DFT results

an In dangling bond (backed by two P and one O) near the interface of Al2O3 on In-terminated InP(001) (0.4 Å into the InP from interface 2, the lower cation-terminated (001) face of InP against Al2O3, total charge +1, reaction: In-H + H in a bond of the channel → bare In + H2) was studied in DFT-r2SCAN (remark: one path at one site in one model; the bonds that change differ from those named; the reactants have a lower arrangement; not checked against measurements), where its relative IS energy (reference: neutral dangling bond alone + H2 gas + hole at Ev of InP) equals -0.48 eV.